* non-crystalline GeS2, reaction Ge-S + H2 → Ge-H + H-S of one molecule with one Ge-S bond, at one 2.33 Å bond picked for a low transition state, with the attacked Ge bonded to 4 S, and the leaving S to 3 Ge at angles of 76° and 81° to the bond, with the molecule beside it, before it reacts: r2SCAN+rVV10 (remark: a learned potential made the glass) interatomic distance from the attacked Ge center to the leaving-group S 2.34 Å, separation between the Ge under attack and the incoming molecule's attacking H 4.62 Å, distance d(H–H) between the molecule's attacking atom and the atom being transferred 0.75 Å, distance between the leaving-group sulfur and the transferring hydrogen 3.15 Å